Computed values

V_O + H near the interface of amorphous Al<sub>2</sub>O<sub>3</sub> on beta-Ga<sub>2</sub>O<sub>3</sub>(-201), 1.4 Å into the amorphous Al2O3 from interface 1 | HISS (remark: one site in one model; shallow levels aren't counted; the passivant doesn't stay bonded at the defect; its depth differs with its charge) | lowest-formation-energy charge state, E<sub>F</sub> at VBM of β-Ga<sub>2</sub>O<sub>3</sub> 3 e | preferred charge state for Fermi level at CBM (β-Ga<sub>2</sub>O<sub>3</sub>) 1 e